Ba2MnB2O6 (space group C2/m, no. 12), magnetic ordering: ferromagnetic by DFT (PBEsol) (remark: doubtful) → hole mass (harmonic mean over directions) 1.881 m_e
NiAuCuIn (space group F-43m, no. 216) by DFT-LDA → density of states within about 0.4 eV of the Fermi level 0.438 states/eV per atom
Al2Ir (space group I41/amd, no. 141), keeping the Al2Cu lattice by DFT (r2SCAN) → density of states within about 0.2 eV of the Fermi level 0.338 states/eV per atom
CsCl-type FeAl, +4.5% [001]/[110] shear strain by DFT (r2SCAN) → net moment 0.42 μB/atom
Al3NiCu2 (space group P4mm, no. 99) by DFT (PBEsol) → volume 12.6 Å³/atom
Y3Lu3Ta2O14 (space group C2) by MACE-MPA-0 (machine-learned potential) → shear modulus (Hill average) 82.31 GPa, Young's modulus (Hill average) 206.7 GPa, Poisson's ratio (Hill average) 0.256, longitudinal speed of sound in a polycrystal 5.660 km/s, transverse speed of sound in a polycrystal 3.243 km/s, elastic Debye temperature 452.9 K
Tl2CuCl2Br2 (space group I4/mmm), +1% biaxial strain in the (110) plane by vdW-DF-cx → density of states within about 0.2 eV of the Fermi level 0.503 states/eV per atom
MnCo2PdNi4 (space group P-4m2, no. 115) by DFT (PBEsol) → net moment 1.13 μB/atom
Y2Mn2Ga2Ge (space group C2/m, no. 12) by PET-OMat-S (machine-learned potential) → lowest optical phonon at the zone centre (negative if imaginary) 63.57 cm⁻¹
Ta2MoO8 (space group Cmm2, no. 35) by DFT (r2SCAN) → lattice constant a 3.792 Å, lattice constant b 20.65 Å, lattice constant c 3.896 Å, density 6.379 g/cm³, mean distance to the nearest neighbour 1.878 Å, shortest distance from Mo to its first shell of neighbours 1.716 Å
BaSrCa4P2Bi2 (space group I4mm, no. 107) by DFT (r2SCAN) → energy of formation -1.16 eV/atom
MoMnIrGe (space group F-43m) by DFT-LDA → volume 13.5 Å³/atom
In3Ga3AsN5 (space group Pm) by GFN1-xTB (tight binding) → shear modulus (Hill average) 21.94 GPa, Young's modulus (Hill average) 59.60 GPa, Poisson's ratio (Hill average) 0.358, longitudinal speed of sound in a polycrystal 4.163 km/s, transverse speed of sound in a polycrystal 1.957 km/s, elastic Debye temperature 255.7 K
TaZr2C (space group Cmmm, no. 65), keeping the TaTi2C lattice by DFT (PBEsol) → bulk modulus 285 GPa
MoSeTe (space group P3m1), on the lattice of MnSeTe by PBEsol+DMFT → largest lasting moment of a d shell in the paramagnet 0.570 μB, largest instantaneous moment of a d shell 1.986 μB, mass enhancement of the quasiparticles 1.439
ZnMg4SeTe4 (space group Imm2, no. 44) by DFT (PBEsol) → hole mass (harmonic mean over directions) 0.409 m_e
Mo2Fe3Al (space group P4/mmm) by DFT (PBEsol) → net moment 0.38 μB/atom
TiNb3CrN5 (space group Imm2) by DFT (PBEsol) → density of states within about 0.2 eV of the Fermi level 0.446 states/eV per atom, spin polarisation near the Fermi level 7.45 %, largest spin moment on one atom 1.881 μB
Y4C3 (space group I-43d, no. 220) by WC (remark: doubtful: it includes the strain energy of another functional's geometry) → energy of formation -0.37 eV/atom
Y2IrPd3 (space group R-3m, no. 166) by rSCAN (remark: doubtful: it includes the strain energy of another functional's geometry) → energy of formation -0.79 eV/atom
Zr2Nb2Ge3 (space group C2/m), +2.25% biaxial strain in the (001) plane, other dimensions held by DFT (PBEsol) → calculated band gap 0.00 eV
Mn3Si (space group Pm-3n), at 8 GPa by DFT (PBEsol) → density of states within about 0.2 eV of the Fermi level 1.385 states/eV per atom, spin polarisation near the Fermi level 31.25 %, largest spin moment on one atom 0.473 μB; vs experimental value: Mn3Si (Heusler type, Fm-3m) at ambient pressure: ordered moment 2 μB (for Mn, Mn I site, approximate)
Cs2CdGeTe4 (space group I-42m, no. 121) by GW (G0W0@PBEsol) → calculated band gap 1.87 eV
Sc2Ni8ZnAu (space group P-4m2, no. 115) by N12 → density of states within about 0.4 eV of the Fermi level 0.864 states/eV per atom
ordered W0.75Mo0.25Si2 (space group Cmmm, no. 65) by DFT (r2SCAN) → lattice constant a 6.426 Å, lattice constant b 15.61 Å, lattice constant c 3.210 Å, density 8.993 g/cm³, mean distance to the nearest neighbour 2.588 Å, shortest distance from Si to its first shell of neighbours 2.572 Å
Mg3SnGe5P6 (space group Cm, no. 8) by MS0 → density of states within about 0.4 eV of the Fermi level 0.232 states/eV per atom
Pb3Sn2S2Te3 (space group R3m, no. 160) by PET-OMat-S (machine-learned potential) (remark: without LO-TO splitting) → top optical phonon 207 cm-1
zircon GdVO4, under biaxial strain of -0.75% in the (100) plane by hybrid DFT (HSE06) → largest spin moment on one atom 6.843 μB
ordered Sn0.25Ge0.625Si0.125 (space group Pmm2, no. 25) by DFT (PBEsol) → energy of formation 0.07 eV/atom
TlYbBr3 (space group Pm-3m, no. 221) by DFT (r2SCAN) (remark: doubtful) → hole mass (harmonic mean over directions) 1.448 m_e
CeFeSi2 (space group Cmcm, no. 63) by hybrid DFT (HSE06) → volume 16.3 Å³/atom
Y5Ti3N8 (space group R-3m), -1.6% uniaxial strain along [1-100] by AM05 → calculated band gap 0.00 eV